1. Mn-doped Ge (Fd-3m, 6.8×10²⁰ cm⁻³, 1.56 at.% substitutional Mn), periodic array of neutral dopants, at the undoped r2SCAN lattice, site symmetry -43m: DFT (r2SCAN) (remark: not checked against measurements) average Mn nearest-neighbor distance 2.456 Å, displacement Δr of Mn relative to the host lattice site 0.00 Å, spin magnetic moment per dopant atom 3.32 μ_B, avg. NN bond length of the replaced host atom (undoped) 2.458 Å